Q: What does v2-sregTM give for a (100)-oriented surface of ZrCoSi (space group Pnma) (16.0 Å film)?
A: The density of states within about 0.2 eV of the Fermi energy is 0.739 states/eV per atom.

Q: What does HSE03 give for a (110)-oriented surface of CoNiSi (space group Pnma) (8.8 Å film)?
A: The density of states within about 0.2 eV of the Fermi energy is 0.257 states/eV per atom, the DOS spin polarization near E$_F$ is 3.07 % and the maximum local spin moment is 1.771 μ_B.

Q: What does GAM give for a (11-20)-oriented surface of hexagonal Ni$_3$N (11.4 Å film)?
A: The density of states within about 0.2 eV of the Fermi energy is 0.696 states/eV per atom.

Q: What does LDA give for IrCo2Al (space group P4/mmm)?
A: The density of states within about 0.2 eV of the Fermi energy is 1.321 states/eV per atom and the average v$_F$ is 2.435 10⁵ m/s.

Q: What does HSE06 give for the (100) surface of Y2IrNi (space group P21/m) (10.4 Å film)?
A: The density of states within about 0.2 eV of the Fermi energy is 0.434 states/eV per atom.

Task: estimate the HSE06 result for a thin film exposing the (100) face of Au$_4$Cu$_5$Zn (about 13 Å thick (on the ordered crystal's own axes), with Ag for the outermost Au).
Answer: density of states within about 0.2 eV of the Fermi energy 0.222 states/eV per atom

Task: estimate the r²SCAN+rVV10 result for a (101)-oriented surface of Ti$_2$RuNi$_2$Al$_5$ (space group P4/mmm) (11.4 Å film).
Answer: density of states within about 0.2 eV of the Fermi energy 0.629 states/eV per atom

Task: estimate the MS-B86bl result for a (001)-oriented surface of MgZrSb (space group I4/mmm) (7.4 Å film).
Answer: density of states within about 0.2 eV of the Fermi energy 0.530 states/eV per atom